DFT results

Compound  Case  Functional  Remark  Initial-state In 1s core-level shift (CLS) from the mean In binding energy in the defect-free film [eV]  Initial-state contribution to the In 1s binding energy shift, referenced to the same atom with no defect present [eV]
amorphous InGaZnO4 (cooled at 3 K/ps)  In atom (neighbours O at 2.03, 2.19, 2.24, 2.26, 2.29 and 2.30 Å; nearest metal Zn at 3.21 Å; 2.68 Å from the defect) at interstitial H (charge +1; as a hydroxyl; nearest metals Ga at 2.5 Å, Ga at 2.6 Å, In at 2.6 Å, In at 2.7 Å and In at 2.7 Å)  r2SCAN meta-GGA  not checked against measurements; a learned potential made the glass; without the cell's charged background, about 0.2 eV higher per unit of positive charge; with the core hole its sign may differ  0.28  0.30